First-principles data

- YAu4 (space group I4/mmm): PBEsol (remark: without LO-TO splitting) highest-frequency Γ mode without LO–TO splitting 183 cm^-1
- Zr3Sc3Ru2Pd4 (space group I4/mmm), +1.6% biaxial strain in the (110) plane, other dimensions held: PBEsol (remark: without LO-TO splitting) highest-frequency Γ mode without LO–TO splitting 250 cm^-1
- cubic CuSi₂ (space group Fm3̄m): HSE06 (remark: without LO-TO splitting) highest-frequency Γ mode without LO–TO splitting 231 cm^-1
- Ga6P2AsSb3 (space group P3m1), +2.4% uniaxial strain along [0001]: PET-MAD-S 1.6 (machine-learned potential) (remark: without LO-TO splitting) highest-frequency Γ mode without LO–TO splitting 343 cm^-1
- cubic PbSe₂ (space group Pa3̄): r²SCAN (remark: without LO-TO splitting) highest-frequency Γ mode without LO–TO splitting 270 cm^-1
- rhombohedral MgCdZn₃O₅ (space group R3m): PBEsol (remark: without LO-TO splitting) highest-frequency Γ mode without LO–TO splitting 614 cm^-1
- Cd4Zn2S3Se3 (space group P3m1): PBEsol (remark: without LO-TO splitting) highest-frequency Γ mode without LO–TO splitting 319 cm^-1
- orthorhombic CsTlCaBrI₃ (space group Imm2): PBEsol (remark: without LO-TO splitting) highest-frequency Γ mode without LO–TO splitting 235 cm^-1
- rhombohedral Mg₂Cd₂HgTe₅ (space group R3m), at 4.5 GPa: PET-MAD-S 1.6 (machine-learned potential) (remark: without LO-TO splitting) highest-frequency Γ mode without LO–TO splitting 314 cm^-1
- orthorhombic PtRh₂Zn (space group Cmmm): PBEsol (remark: without LO-TO splitting) highest-frequency Γ mode without LO–TO splitting 247 cm^-1
- cubic CuZnBi (space group F4̄3m), lattice fixed to that of CuSnBi: optB88-vdW (remark: without LO-TO splitting) highest-frequency Γ mode without LO–TO splitting 84 cm^-1
- monoclinic Hf₂ZrTi₃N₆ (space group C2/m), at 12 GPa: PBEsol (remark: without LO-TO splitting) highest-frequency Γ mode without LO–TO splitting 595 cm^-1
- trigonal HgCd₃STe₃ (space group P3m1): r²SCAN (remark: without LO-TO splitting) highest-frequency Γ mode without LO–TO splitting 264 cm^-1
- trigonal Ga₃AlPAs₃ (space group P3m1), +1% isotropic strain within the (0001) plane: PET-OMat-S+D3(BJ) (machine-learned potential) (remark: without LO-TO splitting) highest-frequency Γ mode without LO–TO splitting 372 cm^-1
- Ca2AgCuS4 (space group C2/m): PBEsol (remark: without LO-TO splitting) highest-frequency Γ mode without LO–TO splitting 316 cm^-1
- hexagonal Au₂Ga (space group P6₃/mmc): HSE06 (remark: without LO-TO splitting) highest-frequency Γ mode without LO–TO splitting 164 cm^-1